With DFT (r2SCAN), we obtain for V<sub>3</sub>WCr [C2/m, No. 12] a zz component of the W electric-field-gradient tensor in its principal axis system of -2.44 ×10²¹ V/m², an asymmetry parameter of the electric field gradient at W of 0.34, a zz component of the Cr electric-field-gradient tensor in its principal axis system of -0.69 ×10²¹ V/m², an asymmetry parameter of the electric field gradient at Cr of 0.21, an absolute value of the nuclear quadrupole coupling constant of chromium of 2.50 MHz and a highest pure quadrupole resonance frequency of chromium of 1.26 MHz.

With r²SCAN+rVV10 shifted to the HSE06 gap, we obtain for Ag(NH3)2F·2NH3 [Pnna] an a-axis refractive index at 589 nm of 1.67, a n (E ∥ b, λ = 589 nm) of 1.60 and a refractive index along the c axis at 589 nm of 1.61.

With r²SCAN+rVV10, we obtain for Na<sub>2</sub>OsBr<sub>6</sub> [P2<sub>1</sub>/c, No. 14] a largest local spin moment inside an integration sphere of 1.24 Bohr magnetons and an energy change from the most favourable altermagnetic order to the most favourable competing order of -4.1 meV per magnetic atom.

With DFT (r2SCAN), we obtain for LaCuAu4Ga2 [R-3m] a calculated band gap in the presence of spin-orbit coupling of 0.00 eV.

With r²SCAN+U, we obtain for Tl<sub>2</sub>Fe<sub>2</sub>O<sub>7</sub> [R-3m, No. 166] a density of states at the Fermi level of 0.13 per eV per atom.

Calculations on Y2Zn3Al [Cm] with DFT (r2SCAN) yield a bulk modulus K of 74 GPa.

Calculations on Au7InGe2 [I4/mmm] with DFT (r2SCAN) yield a mean Au Bader volume of 21.0 Å³, a mean In Bader volume of 15.6 Å³ and a mean Ge Bader volume of 13.9 Å³.

Calculations on NaMg2(SeO3)2(OH) [Pnma] with DFT (r2SCAN) yield an effective mass of electrons along the crystallographic a axis of 1.3 m_0, a b-axis electron effective mass of 2.2 m_0 and an effective electron mass in the c direction of 4.0 m_0.

With r²SCAN+U, we obtain for CrPaTaO<sub>6</sub> [C2/c, No. 15] a hole effective density of states (Nv) at 300 K of 3.9e+20 cm⁻³, an energy offset ΔE to the next same-spin valence band of 0.01 eV and an energy separation between the spin-up and spin-down valence-band maxima of 1.63 eV.

Calculations on Y<sub>4</sub>PdPS<sub>2</sub> [P2/m, No. 10] with DFT (r2SCAN) yield a d<sub>NN</sub>(Y–P) of 2.80 Å, a d<sub>NN</sub>(Y–S) of 2.80 Å and a d<sub>NN</sub>(Y–Pd) of 2.81 Å.

Calculations on La<sub>3</sub>Co<sub>2</sub>B<sub>2</sub>N<sub>3</sub> [I4/mmm, No. 139] with DFT (r2SCAN) yield a density of states at the Fermi level of 0.23 per eV per atom.

Calculations on C<sub>6</sub>H<sub>5</sub>Cl<sub>2</sub>N [P2<sub>1</sub>/c, No. 14] with r²SCAN+rVV10 yield a mean C Bader volume of 9.8 Å³, a mean H Bader volume of 5.1 Å³, a mean N Bader volume of 15.4 Å³ and a mean Cl Bader volume of 28.9 Å³.